Calculated properties

Formula  Symmetry  System  Functional  Remark  Electron affinity [eV]
ordered Mg0.5Cd0.5Se0.75Te0.25(11-20) surface  R3m, no. 160  8.7 Å film  r2SCAN+D3(BJ)-ATM  -  3.69
RbMgSbBr6(11-20) surface  P312, no. 149  7.1 Å film  PBEsol  -  3.84
LuScS2Br2  -  Te_Br (next to 2 Lu) in a sheet, 1 in 12  PBEsol  doubtful  5.89
TlO3Cl(11-20) surface  R3m, no. 160  6.0 Å film  r2SCAN  -  2.06
Ba2PdPH  P21/m  (010) surface, 8.8 Å film  HSE06  -  1.28
PtSnSe  -  (100) film, about 9 Å thick, with Ge for the outermost Sn  LDA  -  5.05
Ba2CaUO6(010) surface  P21/c, no. 14  9.1 Å film  HSEsol  -  2.23
Cs2ScAgF6  Fm-3m  (110) surface, 6.3 Å film  r2SCAN  -  2.88
CsLiZrF6(11-20) surface  P312, no. 149  5.5 Å film  r2SCAN  -  1.83
YScN2(110) surface  I41/amd, no. 141  16.6 Å film  AM05  -  2.32
Cd3Zn3S4Se2(100) surface  C2, no. 5  18.1 Å film  rev-vdW-DF2  -  4.59
Cs2ZrCl4Br2(100) surface  C2/m, no. 12  12.8 Å film  HSEsol  -  2.49
ordered Ga0.75Al0.25P0.25Sb0.75(11-20) surface  P3m1, no. 156  6.3 Å film  LDA  -  4.62
SrCaSn  -  (110) film, about 11 Å thick, with Pb for the outermost Ca  TASK  -  2.98
Hf2PtS3Se3  Cm, no. 8  sheet, 2 layers  r2SCAN+D3(BJ)  doubtful  4.83
PtSSe  P-3m1, no. 164  sheet, 1 layer  r2SCAN+rVV10  doubtful  4.16
GeTe2 (germanium ditelluride)  I-42d, no. 122  (110) facet, 16.4 Å film  PBEsol  -  4.89
Cs2BaI4(001) surface  C2/m, no. 12  9.3 Å film  PBEsol  -  2.13
CsHgFCl2(010) surface  P21/m, no. 11  4.5 Å film  LDA  doubtful: the cells may differ in a second way, such as a distortion that only some of them made, so their differences needn't come from the stated change  3.22
Hg3S2Te(010) surface  Cc, no. 9  6.5 Å film  MS-PBEl  -  4.21
LuSbI6  C2, no. 5  sheet, 3 layers  r2SCAN+D3(BJ)  -  3.55
AgBi2O3F  P21/m  (010) surface, 8.9 Å film  HSEsol+SOC  -  3.11
RhClI2  C2/m, no. 12  sheet, 2 layers  LDA  -  4.63
ordered In0.4Ga0.6P0.8As0.2(010) surface  Cm, no. 8  6.0 Å film  HSE06  -  4.57
ordered Sn0.5Ge0.5Se  P21/c, no. 14  sheet, 2 layers  TM  -  3.50
Bi2SbGaTe6  Pm  sheet, 1 layer  HSEsol  doubtful: this k-mesh is coarse for a metal  4.84
Rb2K2BeAs2  R-3m  (11-20) surface, 11.4 Å film  HSE06  -  1.89
ordered MoS1.4Se0.2Te0.4  -  I_Te (site 2 of 2) in a sheet, 25% I  r2SCAN  doubtful  4.37
CaLaAsSe(11-20) surface  R3m, no. 160  8.6 Å film  optB88-vdW  -  3.10
RbVBr3  -  (10-10) film, about 13 Å thick, with Cs for the outermost Rb  PBEsol  -  2.24
LiO2Cl  P42/ncm, no. 138  sheet, 3 layers  PBEsol+D3(BJ)  -  1.24
Cs2Hg3Ge2S8(110) surface  P-1, no. 2  8.0 Å film  r2SCAN  -  3.51